zinc-blende Si₀.₅Ge₀.₅, Fᵢ–P_Ge, an ordered alloy, charge 0, C3v symmetry, local vibrational mode: the 4th highest of 5, 2-fold degenerate, in a phonon gap by DFT-r2SCAN → mode kinetic energy fraction on the defect F 0.71, fractional contribution of a nearby germanium atom to the kinetic energy of the mode (greater of 2 such contributions) 0.04, mode kinetic energy fraction on the smaller contributor of 2 nearby Ge atoms 0.04
o-HfO₂ (Pca2₁), Oᵢ center, charge 0, at a 3-fold site of O, C1 symmetry, atom: the defect's O, with 1 O and 4 Hf as neighbours by DFT-r2SCAN → maximum eigenvalue of the atom's 3×3 on-site Hessian block (all other atoms frozen) 34.2 eV/Å², self-force constant along the middle principal axis with the rest of the lattice frozen 15.2 eV/Å², on-site IFC (softest axis, other atoms fixed) 5.50 eV/Å²
hexagonal WC (P-6m2), one S atom captured by the W monovacancy, S neighboring 2 C, incl. W vacancy formation, μ_S from S₂(g), μ_W from pure W by RPBE on rescaled r2SCAN geometries (remark: not checked against measurements) → heat of solution without zero-point correction 6.18 eV, solution energy E_sol with r²SCAN ZPE 6.21 eV
amorphous phase of In-Ga-Zn-O with 1:4:1 cation stoichiometry, In atom (bonded to 5 O; 3.64 Å from the defect) at an O vacancy (charge 0; the missing O was bonded to 2 Ga; nearest metals Ga at 1.7 Å, Ga at 1.7 Å, Zn at 2.7 Å, Ga at 2.9 Å and Zn at 3.1 Å) by DFT-r2SCAN (remark: not checked against measurements; a learned potential made the glass; with the core hole its sign may differ) → initial-state In 1s core-level binding energy shift relative to the In average in the defect-free film -0.61 eV, ΔEB(In 1s, initial state) with respect to the same site in the defect-free cell -0.16 eV
N_O defect in a-In-Ga-Zn-O with a cation ratio of In:Ga:Zn = 5:1:3, at an O site with original bond lengths of 1.91 and 1.99 Å (Zn–O) and 2.25 Å (In–O) by DFT-r2SCAN (remark: a learned potential made the glass; not checked against measurements, and a related check on crystals missed; a single hole may be bound too weakly; one site in one model) → correlation energy U -0.29 eV
N/Ti₅Si₃(0001) (Si–Ti-terminated surface), adsorbate density 10.4 N nm⁻² (5/cell), lowest-energy position of the weakest-bound atom, remaining adsorbates on the surface by rev-vdW-DF2 (remark: metastable, as a structure with one of the layer's atoms under the surface lies lower) → N vibrational frequency (lowest of three modes, frozen lattice) 428 cm^-1, median of the three nitrogen vibration frequencies in the rigid-lattice approximation 601 cm^-1, highest of three vibrational eigenfrequencies with only the N atom free to move 753 cm^-1
Ag (Fm-3m), In on Ag's site at the 1/2⟨110⟩ edge dislocation, Burgers vector 1/2⟨110⟩, line along ⟨112⟩, glide plane (111), one defect per 9.9 Å of line by DFT-PBEsol → distance between In and its closest neighboring atom at the core 2.81 Å, net charge of In at the dislocation core from Löwdin population analysis -1.24 e, lowest-energy site to core center distance 4.8 Å, Voronoi excess volume of its most favourable core site before segregation 5.6 %
clean (110) surface of molybdenum, band of the skeletal bend at CH bonded to two C and Ru (the lower in wavenumber of 2 such; 2 modes per cell) at the reacting site after the step RuCp2 → Ru(C5H5)* + C5H5*, 1.1 nm² per periodic cell by rev-vdW-DF2 (remark: not checked against measurements; the product may have lower forms) → out-of-plane IR intensity per cell 0.0 km/mol